Relaxed structures from a DFT study of atomic N adsorbed on bare monoclinic WO3(001)

They can include metastable forms and reference structures, such as a clean host or a free molecule. Learned potentials proposed many of the starting structures, and made any amorphous part.

A slab (NO96W32, net moment 1 μB), relaxed in r2SCAN+rVV10 with the first 64 atoms held:
129
Lattice="10.4162 0 0 -0.0416 10.4161 0 0 0 33" pbc="T T F"
O 4.424 1.112 5
O 9.318 1.441 5.007
O 9.612 6.32 5
O 4.089 6.649 5.007
W 4.149 1.048 6.661
W 9.277 1.123 6.662
O 8.126 4.812 6.746
O 2.88 4.854 6.699
W 4.048 6.331 6.662
W 9.336 6.256 6.661
O 2.897 10.02 6.746
O 8.067 10.062 6.699
O 2.665 2.281 6.782
O 5.561 5.127 6.781
O 7.852 7.489 6.782
O 0.332 10.335 6.781
O 7.856 2.3 7.171
O 0.109 2.528 7.24
O 5.28 2.561 7.194
O 0.368 5.108 7.168
O 2.628 7.508 7.171
O 5.297 7.737 7.24
O 0.051 7.769 7.194
O 5.555 10.316 7.168
W 1.564 3.659 7.407
W 6.673 3.763 7.408
W 6.751 8.867 7.407
W 1.444 8.971 7.408
O 9.296 0.739 8.964
O 3.805 1.02 8.976
O 4.067 5.947 8.964
O 8.992 6.228 8.976
O 1.916 3.687 9.095
O 6.723 4.072 9.104
O 7.103 8.895 9.095
O 1.494 9.28 9.104
W 4.215 0.994 10.665
W 9.344 1.102 10.664
O 0.459 2.131 10.727
O 5.624 2.179 10.667
O 8.207 2.538 10.728
O 0.05 4.708 10.725
W 9.402 6.202 10.665
W 4.115 6.31 10.664
O 5.646 7.339 10.727
O 0.395 7.387 10.667
O 2.978 7.746 10.728
O 5.237 9.916 10.725
O 3.039 2.491 11.233
O 5.211 4.751 11.222
O 2.626 5.152 11.223
O 8.226 7.699 11.233
O -0.018 9.959 11.222
O 7.813 10.36 11.223
W 1.601 3.622 11.293
W 6.707 3.693 11.293
O 7.883 5.107 11.284
W 6.788 8.83 11.293
W 1.478 8.902 11.293
O 2.654 10.315 11.284
O 4.554 1.029 12.857
O 9.432 1.367 12.868
O 9.741 6.237 12.857
O 4.203 6.575 12.868
O 6.734 3.24 12.971
O 1.202 3.595 12.987
O 1.506 8.473 12.986
O 6.387 8.8 12.986
W 4.251 6.129 14.55
W 9.317 6.181 14.547
W 9.466 0.926 14.552
W 4.143 0.991 14.553
O 2.72 2.141 14.606
O 3.065 4.731 14.559
O 8.316 4.652 14.562
O 5.748 5.087 14.608
O 7.904 7.341 14.595
O 3.083 9.882 14.627
O 8.26 9.927 14.555
O 0.517 10.293 14.645
O 7.97 2.076 15.118
O 5.294 2.499 15.106
O 0.48 5.134 15.109
O 2.733 7.302 15.116
O 0.064 7.703 15.133
O 5.676 10.337 15.107
O 0.132 2.45 15.173
W 6.822 3.504 15.173
W 1.537 3.634 15.175
O 5.317 7.655 15.18
W 1.582 8.711 15.181
W 6.728 8.838 15.174
O 9.466 0.566 16.741
O 3.873 0.958 16.719
O 4.242 5.754 16.731
O 8.947 6.066 16.686
O 1.942 3.62 16.863
O 6.879 3.885 16.865
O 7.151 8.815 16.859
O 1.656 9.064 16.918
O 0.381 7.287 18.337
W 9.504 0.887 18.436
W 4.185 0.989 18.423
W 4.292 6.052 18.431
W 9.365 6.173 18.366
O 5.692 2.113 18.637
O 0.514 2.057 18.689
O 8.352 2.331 18.668
O 0.156 4.725 18.693
O 5.651 7.293 18.666
O 3.096 7.569 18.653
O 5.423 9.981 18.671
O 3.141 2.426 19.015
O 8.279 7.532 19.03
W 1.654 8.7 18.996
O 0.218 9.913 19.044
O 5.387 4.715 19.076
O 8.064 4.963 19.131
O 2.814 5.081 19.086
O 2.891 10.248 19.067
O 8.082 10.212 19.114
W 6.903 3.496 19.203
W 1.61 3.598 19.181
W 6.801 8.796 19.176
N 1.163 7.808 20.691
O 1.386 3.535 20.85
O 6.547 8.734 20.841
O 6.889 3.196 20.862
O 1.974 8.768 20.963

A slab (NO96W32, net moment 1 μB), relaxed in r2SCAN+rVV10 with the first 64 atoms held:
129
Lattice="10.4162 0 0 -0.0416 10.4161 0 0 0 33" pbc="T T F"
O 4.424 1.112 5
O 9.318 1.441 5.007
O 9.612 6.32 5
O 4.089 6.649 5.007
W 4.149 1.048 6.661
W 9.277 1.123 6.662
O 8.126 4.812 6.746
O 2.88 4.854 6.699
W 4.048 6.331 6.662
W 9.336 6.256 6.661
O 2.897 10.02 6.746
O 8.067 10.062 6.699
O 2.665 2.281 6.782
O 5.561 5.127 6.781
O 7.852 7.489 6.782
O 0.332 10.335 6.781
O 7.856 2.3 7.171
O 0.109 2.528 7.24
O 5.28 2.561 7.194
O 0.368 5.108 7.168
O 2.628 7.508 7.171
O 5.297 7.737 7.24
O 0.051 7.769 7.194
O 5.555 10.316 7.168
W 1.564 3.659 7.407
W 6.673 3.763 7.408
W 6.751 8.867 7.407
W 1.444 8.971 7.408
O 9.296 0.739 8.964
O 3.805 1.02 8.976
O 4.067 5.947 8.964
O 8.992 6.228 8.976
O 1.916 3.687 9.095
O 6.723 4.072 9.104
O 7.103 8.895 9.095
O 1.494 9.28 9.104
W 4.215 0.994 10.665
W 9.344 1.102 10.664
O 0.459 2.131 10.727
O 5.624 2.179 10.667
O 8.207 2.538 10.728
O 0.05 4.708 10.725
W 9.402 6.202 10.665
W 4.115 6.31 10.664
O 5.646 7.339 10.727
O 0.395 7.387 10.667
O 2.978 7.746 10.728
O 5.237 9.916 10.725
O 3.039 2.491 11.233
O 5.211 4.751 11.222
O 2.626 5.152 11.223
O 8.226 7.699 11.233
O -0.018 9.959 11.222
O 7.813 10.36 11.223
W 1.601 3.622 11.293
W 6.707 3.693 11.293
O 7.883 5.107 11.284
W 6.788 8.83 11.293
W 1.478 8.902 11.293
O 2.654 10.315 11.284
O 4.554 1.029 12.857
O 9.432 1.367 12.868
O 9.741 6.237 12.857
O 4.203 6.575 12.868
O 6.717 3.248 12.976
O 1.218 3.58 12.991
O 1.494 8.469 12.979
O 6.394 8.793 12.989
O 8.304 4.656 14.548
W 9.332 6.169 14.549
W 9.456 0.932 14.552
W 4.16 0.962 14.552
O 3.059 4.725 14.57
W 4.217 6.146 14.554
O 7.908 7.334 14.604
O 3.088 9.876 14.592
O 8.265 9.924 14.558
O 0.514 10.3 14.643
O 2.739 2.127 14.666
O 5.722 5.087 14.651
O 7.968 2.087 15.104
O 5.298 2.48 15.145
O 0.477 5.118 15.096
O 2.731 7.309 15.09
O 5.695 10.327 15.093
O 0.135 2.447 15.179
W 6.806 3.515 15.171
W 1.546 3.617 15.192
O 0.051 7.703 15.152
O 5.32 7.654 15.187
W 1.569 8.731 15.198
W 6.742 8.813 15.17
O 9.464 0.583 16.745
O 3.905 0.81 16.747
O 8.904 6.001 16.701
O 4.165 5.812 16.757
O 1.917 3.627 16.891
O 6.899 3.888 16.87
O 7.173 8.794 16.859
O 1.699 9.12 16.894
O 0.894 6.535 17.531
W 4.335 0.902 18.415
W 9.501 0.903 18.439
W 9.449 5.998 18.355
O 5.754 2.063 18.521
W 4.247 6.111 18.452
O 5.735 7.216 18.638
N 0.59 7.257 18.554
O 0.563 1.999 18.703
O 8.376 2.349 18.665
O 5.442 9.88 18.678
O 3.162 7.601 18.754
O 0.134 4.577 18.894
O 3.221 2.349 18.977
O 8.421 7.498 19
O 5.364 4.685 19.056
O 2.822 5.034 19.124
O 8.051 4.977 19.132
W 6.945 8.668 19.146
O 0.21 9.906 19.08
O 8.08 10.197 19.088
W 1.717 3.489 19.23
W 6.864 3.535 19.159
W 1.745 8.857 19.27
O 2.96 10.259 19.298
O 6.833 3.172 20.806
O 6.67 8.604 20.808
O 1.563 3.361 20.903
O 1.601 8.435 20.897

A slab (NO96W32, net moment 1 μB), relaxed in r2SCAN+rVV10 with the first 64 atoms held:
129
Lattice="10.4162 0 0 -0.0416 10.4161 0 0 0 33" pbc="T T F"
O 4.424 1.112 5
O 9.318 1.441 5.007
O 9.612 6.32 5
O 4.089 6.649 5.007
W 4.149 1.048 6.661
W 9.277 1.123 6.662
O 8.126 4.812 6.746
O 2.88 4.854 6.699
W 4.048 6.331 6.662
W 9.336 6.256 6.661
O 2.897 10.02 6.746
O 8.067 10.062 6.699
O 2.665 2.281 6.782
O 5.561 5.127 6.781
O 7.852 7.489 6.782
O 0.332 10.335 6.781
O 7.856 2.3 7.171
O 0.109 2.528 7.24
O 5.28 2.561 7.194
O 0.368 5.108 7.168
O 2.628 7.508 7.171
O 5.297 7.737 7.24
O 0.051 7.769 7.194
O 5.555 10.316 7.168
W 1.564 3.659 7.407
W 6.673 3.763 7.408
W 6.751 8.867 7.407
W 1.444 8.971 7.408
O 9.296 0.739 8.964
O 3.805 1.02 8.976
O 4.067 5.947 8.964
O 8.992 6.228 8.976
O 1.916 3.687 9.095
O 6.723 4.072 9.104
O 7.103 8.895 9.095
O 1.494 9.28 9.104
W 4.215 0.994 10.665
W 9.344 1.102 10.664
O 0.459 2.131 10.727
O 5.624 2.179 10.667
O 8.207 2.538 10.728
O 0.05 4.708 10.725
W 9.402 6.202 10.665
W 4.115 6.31 10.664
O 5.646 7.339 10.727
O 0.395 7.387 10.667
O 2.978 7.746 10.728
O 5.237 9.916 10.725
O 3.039 2.491 11.233
O 5.211 4.751 11.222
O 2.626 5.152 11.223
O 8.226 7.699 11.233
O -0.018 9.959 11.222
O 7.813 10.36 11.223
W 1.601 3.622 11.293
W 6.707 3.693 11.293
O 7.883 5.107 11.284
W 6.788 8.83 11.293
W 1.478 8.902 11.293
O 2.654 10.315 11.284
O 4.554 1.029 12.857
O 9.432 1.367 12.868
O 9.741 6.237 12.857
O 4.203 6.575 12.868
O 6.74 3.24 12.971
O 1.199 3.594 12.986
O 1.515 8.475 12.986
O 6.389 8.797 12.986
O 3.064 4.721 14.542
W 4.254 6.113 14.547
W 9.336 6.189 14.549
O 8.253 9.924 14.549
W 9.464 0.918 14.554
W 4.152 0.996 14.551
O 2.72 2.133 14.604
O 8.33 4.666 14.603
O 5.762 5.08 14.566
O 7.915 7.34 14.615
O 3.089 9.883 14.639
O 0.517 10.293 14.644
O 7.961 2.085 15.1
O 5.288 2.498 15.122
O 0.49 5.137 15.12
O 2.739 7.298 15.124
O 0.075 7.707 15.122
O 5.674 10.338 15.108
O 0.129 2.453 15.168
W 6.821 3.51 15.173
W 1.537 3.626 15.173
O 5.319 7.65 15.17
W 1.598 8.712 15.183
W 6.723 8.832 15.175
O 9.419 0.594 16.711
O 3.853 0.941 16.742
O 4.305 5.691 16.675
O 9.021 6.138 16.744
O 1.959 3.595 16.858
O 6.881 3.903 16.863
O 7.125 8.811 16.864
O 1.636 9.059 16.922
W 9.46 0.884 18.419
W 4.214 0.978 18.429
W 4.262 6.084 18.365
W 9.356 6.166 18.436
O 3.131 7.515 18.4
O 5.651 2.101 18.593
O 0.422 7.336 18.617
O 0.442 2.128 18.656
O 8.299 2.381 18.681
O 0.185 4.781 18.674
O 5.696 7.255 18.676
O 5.312 9.925 18.706
O 2.85 5.01 19.045
W 1.658 8.724 19.007
O 0.11 9.984 19.002
O 3.087 2.316 19.085
O 5.4 4.713 19.071
O 8.317 7.596 19.057
O 2.801 10.167 19.098
O 7.95 10.269 19.052
W 6.873 3.531 19.203
W 1.609 3.571 19.172
O 8.065 5.02 19.166
W 6.789 8.771 19.184
N 2.212 7.923 20.73
O 1.351 3.555 20.837
O 6.838 3.199 20.855
O 1.216 8.71 20.947
O 6.554 8.732 20.852

A slab (NO96W32, net moment 1 μB), relaxed in r2SCAN+rVV10 with the first 64 atoms held:
129
Lattice="10.4162 0 0 -0.0416 10.4161 0 0 0 33" pbc="T T F"
O 4.424 1.112 5
O 9.318 1.441 5.007
O 9.612 6.32 5
O 4.089 6.649 5.007
W 4.149 1.048 6.661
W 9.277 1.123 6.662
O 8.126 4.812 6.746
O 2.88 4.854 6.699
W 4.048 6.331 6.662
W 9.336 6.256 6.661
O 2.897 10.02 6.746
O 8.067 10.062 6.699
O 2.665 2.281 6.782
O 5.561 5.127 6.781
O 7.852 7.489 6.782
O 0.332 10.335 6.781
O 7.856 2.3 7.171
O 0.109 2.528 7.24
O 5.28 2.561 7.194
O 0.368 5.108 7.168
O 2.628 7.508 7.171
O 5.297 7.737 7.24
O 0.051 7.769 7.194
O 5.555 10.316 7.168
W 1.564 3.659 7.407
W 6.673 3.763 7.408
W 6.751 8.867 7.407
W 1.444 8.971 7.408
O 9.296 0.739 8.964
O 3.805 1.02 8.976
O 4.067 5.947 8.964
O 8.992 6.228 8.976
O 1.916 3.687 9.095
O 6.723 4.072 9.104
O 7.103 8.895 9.095
O 1.494 9.28 9.104
W 4.215 0.994 10.665
W 9.344 1.102 10.664
O 0.459 2.131 10.727
O 5.624 2.179 10.667
O 8.207 2.538 10.728
O 0.05 4.708 10.725
W 9.402 6.202 10.665
W 4.115 6.31 10.664
O 5.646 7.339 10.727
O 0.395 7.387 10.667
O 2.978 7.746 10.728
O 5.237 9.916 10.725
O 3.039 2.491 11.233
O 5.211 4.751 11.222
O 2.626 5.152 11.223
O 8.226 7.699 11.233
O -0.018 9.959 11.222
O 7.813 10.36 11.223
W 1.601 3.622 11.293
W 6.707 3.693 11.293
O 7.883 5.107 11.284
W 6.788 8.83 11.293
W 1.478 8.902 11.293
O 2.654 10.315 11.284
O 4.554 1.029 12.857
O 9.432 1.367 12.868
O 9.741 6.237 12.857
O 4.203 6.575 12.868
O 6.741 3.251 12.976
O 1.218 3.594 12.998
O 1.506 8.46 12.975
O 6.379 8.799 12.983
W 9.457 0.914 14.548
W 9.323 6.208 14.55
O 8.258 9.919 14.543
W 4.148 0.983 14.552
O 2.723 2.134 14.63
O 3.063 4.716 14.583
O 8.322 4.672 14.613
O 5.739 5.084 14.618
W 4.237 6.133 14.552
O 7.894 7.343 14.565
O 3.088 9.874 14.593
O 0.513 10.297 14.629
O 7.974 2.083 15.113
O 5.299 2.49 15.113
O 0.484 5.118 15.131
O 2.736 7.29 15.108
O 0.063 7.701 15.11
O 5.686 10.334 15.092
O 0.14 2.447 15.181
W 6.819 3.511 15.175
W 1.533 3.625 15.186
O 5.314 7.65 15.182
W 1.591 8.72 15.175
W 6.724 8.828 15.171
O 9.443 0.544 16.735
O 3.892 0.867 16.703
O 4.232 5.767 16.736
O 8.969 6.215 16.699
O 1.936 3.578 16.91
O 6.865 3.877 16.874
O 7.152 8.804 16.853
O 1.652 9.081 16.875
W 4.208 0.936 18.405
W 9.474 0.854 18.432
W 4.289 6.075 18.433
W 9.355 6.163 18.387
O 0.115 4.768 18.489
O 5.717 2.038 18.615
O 0.488 2.087 18.646
O 0.391 7.339 18.619
O 8.361 2.357 18.676
O 5.685 7.24 18.66
O 3.088 7.501 18.704
O 5.378 9.887 18.675
O 3.165 2.327 18.909
W 1.607 3.573 19.014
O 5.338 4.669 19.073
O 2.776 5.002 19.055
O 8.019 5.006 19.093
O 8.285 7.574 19.086
O 0.177 9.963 19.07
O 2.862 10.156 19.115
O 8.007 10.252 19.103
W 6.879 3.484 19.17
W 1.651 8.697 19.18
W 6.811 8.769 19.206
O 6.877 3.203 20.832
O 0.799 3.909 20.792
O 1.617 8.411 20.841
N 1.806 3.11 20.931
O 6.531 8.719 20.868

A slab (NO96W32, net moment 3 μB), relaxed in r2SCAN+rVV10 with the first 64 atoms held:
129
Lattice="10.4162 0 0 -0.0416 10.4161 0 0 0 33" pbc="T T F"
O 4.424 1.112 5
O 9.318 1.441 5.007
O 9.612 6.32 5
O 4.089 6.649 5.007
W 4.149 1.048 6.661
W 9.277 1.123 6.662
O 8.126 4.812 6.746
O 2.88 4.854 6.699
W 4.048 6.331 6.662
W 9.336 6.256 6.661
O 2.897 10.02 6.746
O 8.067 10.062 6.699
O 2.665 2.281 6.782
O 5.561 5.127 6.781
O 7.852 7.489 6.782
O 0.332 10.335 6.781
O 7.856 2.3 7.171
O 0.109 2.528 7.24
O 5.28 2.561 7.194
O 0.368 5.108 7.168
O 2.628 7.508 7.171
O 5.297 7.737 7.24
O 0.051 7.769 7.194
O 5.555 10.316 7.168
W 1.564 3.659 7.407
W 6.673 3.763 7.408
W 6.751 8.867 7.407
W 1.444 8.971 7.408
O 9.296 0.739 8.964
O 3.805 1.02 8.976
O 4.067 5.947 8.964
O 8.992 6.228 8.976
O 1.916 3.687 9.095
O 6.723 4.072 9.104
O 7.103 8.895 9.095
O 1.494 9.28 9.104
W 4.215 0.994 10.665
W 9.344 1.102 10.664
O 0.459 2.131 10.727
O 5.624 2.179 10.667
O 8.207 2.538 10.728
O 0.05 4.708 10.725
W 9.402 6.202 10.665
W 4.115 6.31 10.664
O 5.646 7.339 10.727
O 0.395 7.387 10.667
O 2.978 7.746 10.728
O 5.237 9.916 10.725
O 3.039 2.491 11.233
O 5.211 4.751 11.222
O 2.626 5.152 11.223
O 8.226 7.699 11.233
O -0.018 9.959 11.222
O 7.813 10.36 11.223
W 1.601 3.622 11.293
W 6.707 3.693 11.293
O 7.883 5.107 11.284
W 6.788 8.83 11.293
W 1.478 8.902 11.293
O 2.654 10.315 11.284
O 4.554 1.029 12.857
O 9.432 1.367 12.868
O 9.741 6.237 12.857
O 4.203 6.575 12.868
O 6.738 3.238 12.973
O 1.204 3.595 12.987
O 1.512 8.472 12.992
O 6.393 8.797 12.988
W 4.262 6.119 14.548
W 9.327 6.175 14.549
W 9.467 0.925 14.554
W 4.152 0.993 14.553
O 2.722 2.133 14.607
O 3.072 4.724 14.56
O 8.33 4.65 14.579
O 5.761 5.085 14.582
O 7.911 7.332 14.615
O 3.093 9.877 14.623
O 8.265 9.921 14.556
O 0.527 10.301 14.63
O 7.964 2.074 15.117
O 5.289 2.499 15.121
O 0.494 5.14 15.112
O 2.729 7.302 15.109
O 0.07 7.715 15.112
W 1.589 8.71 15.138
O 5.682 10.34 15.101
O 0.128 2.456 15.164
W 6.822 3.503 15.169
W 1.541 3.627 15.177
O 5.316 7.657 15.169
W 6.73 8.834 15.177
O 9.469 0.573 16.719
O 3.863 0.928 16.728
O 4.266 5.754 16.705
O 9.024 6.113 16.716
O 1.947 3.592 16.864
O 6.881 3.914 16.852
O 7.129 8.815 16.865
O 1.639 9.071 16.902
W 9.458 0.892 18.42
W 4.218 0.978 18.42
W 4.273 6.056 18.41
W 9.359 6.14 18.414
O 5.655 2.135 18.567
O 8.307 2.348 18.614
O 0.414 7.312 18.569
O 3.088 7.54 18.596
O 0.462 2.08 18.725
O 0.187 4.749 18.689
O 5.649 7.297 18.698
O 5.377 9.975 18.729
W 1.646 8.746 18.888
O 0.177 9.931 19.028
O 3.107 2.338 19.077
O 5.41 4.732 19.074
O 2.846 5.026 19.067
O 8.078 4.976 19.14
O 8.292 7.547 19.05
O 2.838 10.184 19.08
O 8.034 10.232 19.092
W 6.878 3.505 19.187
W 1.612 3.558 19.203
W 6.801 8.763 19.207
O 6.869 3.163 20.838
N 1.643 8.364 20.794
O 1.381 3.563 20.874
O 6.575 8.725 20.878
O 1.634 8.068 21.918
